Simulation summary

fcc Ir symmetric tilt Σ5 (310)/[001] GB with Ti solute, one solute atom per 0.94 nm² by RPBE (remark: the same calculation in r2SCAN missed its lab check) -> energy change on moving the solute from a substitutional site in bulk Ir to the most stable segregation site -0.21 eV